| Formula | Space group | Case | Functional | Remark | Result | expt. |
|---|---|---|---|---|---|---|
| 2H-WSSe | - | neutral interstitial tungsten (W_i), cell size N_atoms = 24 | DFT-LDA | doubtful: the cells may differ in a second way, such as a distortion that only some of them made, so their differences needn't come from the stated change | calculated ε(lowest unoccupied) − ε(highest occupied) 0.000 eV | - |
| tetragonal PbTiO3 | P4mm | Ga substituting for Pb, 12.5% Ga | HSE06 hybrid DFT | - | calculated ε(lowest unoccupied) − ε(highest occupied) 1.558 eV; net spin magnetization integrated over the cell 1 Bohr magnetons; highest spin moment of any atom 0.421 Bohr magnetons | - |
| BP | P63/mmc, No. 194 | silicon atom occupying a phosphorus lattice site (Si_P), 1 of 18 replaced | r2SCAN meta-GGA | - | calculated ε(lowest unoccupied) − ε(highest occupied) 0.000 eV | - |
| Hf2ZrSe6 | C2/m, No. 12 | neutral hafnium monovacancy (V_Hf), cell size N_atoms = 27 | r2SCAN+D3(BJ) | doubtful: the moment doesn't fit the electron count, so bands are partly filled on this k-mesh | calculated ε(lowest unoccupied) − ε(highest occupied) 0.000 eV | - |
| ordered In0.25Ga0.75Se | Cm, No. 8 | silicon atom occupying a gallium lattice site (Si_Ga) (site 3 of 3), 16.7% Si substitution | PBE+D3(BJ) | - | calculated ε(lowest unoccupied) − ε(highest occupied) 0.000 eV | - |
| ordered In0.5Ga0.5Sb | P-4m2, No. 115 | neutral antimony monovacancy (V_Sb) (next to 4 In), cell size N_atoms = 24 | r2SCAN meta-GGA | - | calculated ε(lowest unoccupied) − ε(highest occupied) 0.000 eV | - |
| CdZnSSe | P3m1, No. 156 | neutral interstitial cadmium (Cd_i), +1% biaxial strain in the (0001) plane of the ordered structure, 36-atom supercell | HSE06@PBE | doubtful: the step to a band edge, which was taken from another method's bands, may not hold here | calculated ε(lowest unoccupied) − ε(highest occupied) 0.840 eV | - |
| BiSb7 | R3m, No. 160 | - | PBE+D3(BJ) | - | calculated ε(lowest unoccupied) − ε(highest occupied) 0.085 eV | - |
| GeSnSSe | R3m, No. 160 | neutral tin monovacancy (V_Sn), cell size N_atoms = 28 | HSE06 hybrid DFT | - | calculated ε(lowest unoccupied) − ε(highest occupied) 0.000 eV | - |
| Ga7AlP6Sb2 | Pm, No. 6 | neutral antisite antimony on the gallium sublattice (Sb_Ga) (site 6 of 7), cell size N_atoms = 32 | DFT (PBE) | - | calculated ε(lowest unoccupied) − ε(highest occupied) 0.178 eV | - |
| ordered Ge0.1Si0.9 | R3m, No. 160 | neutral silicon monovacancy (V_Si) (site 5 of 9), cell size N_atoms = 40 | DFT-LDA | - | calculated ε(lowest unoccupied) − ε(highest occupied) 0.000 eV | - |
| ordered Sn0.125Si0.875 | Cmm2, No. 35 | neutral silicon monovacancy (V_Si) (site 3 of 5), cell size N_atoms = 24 | DFT (PBEsol) | - | calculated ε(lowest unoccupied) − ε(highest occupied) 0.000 eV | - |
| ordered Sn0.5Ge0.5Te | P4/mmm, No. 123 | neutral tellurium monovacancy (V_Te) (next to 2 Ge and 4 Sn), cell size N_atoms = 32 | r2SCAN meta-GGA | - | calculated ε(lowest unoccupied) − ε(highest occupied) 0.000 eV | - |
| ordered MoTe1.5S0.5 | Cm, No. 8 | phosphorus atom occupying a tellurium lattice site (P_Te) (site 3 of 6), 16.7% P substitution | r2SCAN+rVV10 | - | calculated ε(lowest unoccupied) − ε(highest occupied) 0.000 eV | - |
| Cu2ZnSnSe4 | I-42m, No. 121 | neutral copper monovacancy (V_Cu), cell size N_atoms = 32 | DFT (PBE) | - | calculated ε(lowest unoccupied) − ε(highest occupied) 0.000 eV | - |
| Sb2Se3 | - | iodine atom occupying a selenium lattice site (I_Se) (site 1 of 3) in a sheet, 5.56% I substitution | HSE06 hybrid DFT | - | calculated ε(lowest unoccupied) − ε(highest occupied) 0.917 eV; net spin magnetization integrated over the cell 1 Bohr magnetons; highest spin moment of any atom 0.340 Bohr magnetons | - |
| ordered GaTe0.25Se0.75 | P3m1, No. 156 | arsenic atom occupying a selenium lattice site (As_Se) (site 2 of 3), 16.7% As substitution | HSE06 hybrid DFT | - | calculated ε(lowest unoccupied) − ε(highest occupied) 0.000 eV | - |
| ThGa2 | I41/amd | under +1.6% of biaxial strain in the (001) plane | DFT (PBEsol) | - | calculated ε(lowest unoccupied) − ε(highest occupied) 0.000 eV | - |
| BiSbSeTe2 | P1, No. 1 | - | r2SCAN+rVV10 | - | calculated ε(lowest unoccupied) − ε(highest occupied) 0.090 eV | - |
| Ga2Al2BP5 | Cm | neutral P vacancy (next to 3 B and 1 Ga), 30-atom cell | DFT (PBE) | - | calculated ε(lowest unoccupied) − ε(highest occupied) 0.000 eV | - |
| GeSb2STe3 | R3m, No. 160 | neutral sulfur monovacancy (V_S), cell size N_atoms = 28 | rev-vdW-DF2 | - | calculated ε(lowest unoccupied) − ε(highest occupied) 0.000 eV | - |
| Cd3SeTe2 | P3m1, No. 156 | - | DFT (PBEsol) | - | calculated ε(lowest unoccupied) − ε(highest occupied) 0.187 eV | - |
| BAlP2 | R3m | neutral Al vacancy, 28-atom cell | DFT (PBEsol) | doubtful: the moment doesn't fit the electron count, so bands are partly filled on this k-mesh | calculated ε(lowest unoccupied) − ε(highest occupied) 0.000 eV | - |
| ordered Ge0.75Si0.25 | R-3m, No. 166 | bismuth atom occupying a germanium lattice site (Bi_Ge) (site 2 of 3), +1% biaxial strain in the (0001) plane (cubic {111}), 1 in 24 substituted | r2SCAN meta-GGA | - | calculated ε(lowest unoccupied) − ε(highest occupied) 0.000 eV | - |
| rock-salt PbS | - | arsenic atom occupying a sulfur lattice site (As_S), 1 of 16 replaced | DFT-LDA | - | calculated ε(lowest unoccupied) − ε(highest occupied) 0.000 eV; calculated largest energy gap near the Fermi level 0.271 eV | undoped PbS (NaCl type, Fm-3m): band gap 0.42 eV (300 K, direct) |
| BiTe | P-3m1 | In substituting for Bi (site 1 of 3), 1 in 18 | revPBE+D3(BJ) | - | calculated ε(lowest unoccupied) − ε(highest occupied) 0.019 eV | - |
| Ga6As5Sb | R3, No. 146 | silicon atom occupying an arsenic lattice site (Si_As) (site 3 of 3), 10% Si substitution | DFT (PBE) | - | calculated ε(lowest unoccupied) − ε(highest occupied) 0.000 eV | - |
| InAs | - | neutral interstitial indium (In_i), cell size N_atoms = 32 | PBE+D3 | - | calculated ε(lowest unoccupied) − ε(highest occupied) 0.000 eV | - |
| KI | Immm | S substituting for I, under -2.25% of biaxial strain in the (110) plane, 1 in 16 | r2SCAN0 | - | calculated ε(lowest unoccupied) − ε(highest occupied) 3.146 eV; net spin magnetization integrated over the cell 1 Bohr magnetons; highest spin moment of any atom 0.514 Bohr magnetons | - |
| CaIn2As2 | P63/mmc | neutral Li interstitial, 30-atom cell | AM05 | - | calculated ε(lowest unoccupied) − ε(highest occupied) 0.000 eV | - |
| GaAl2N3 | Cmc21, No. 36 | indium atom occupying a gallium lattice site (In_Ga), 1 of 4 replaced | PBE0@PBE | - | calculated ε(lowest unoccupied) − ε(highest occupied) 4.486 eV | - |
| In2AsSb | P3m1 | neutral Sb-on-In antisite (next to 1 As and 3 Sb), 36-atom cell | r2SCAN meta-GGA | - | calculated ε(lowest unoccupied) − ε(highest occupied) 0.000 eV | - |